First-principles data

crystal; space group; method; result
NaSnSb; P63mc; r2SCAN+rVV10; states at the Fermi level 0.027 per eV per atom
Na2Fe2Cl7; #4; r2SCAN+U+rVV10; "energy above hull 66 meV/atom; density 2.30 g/cm³"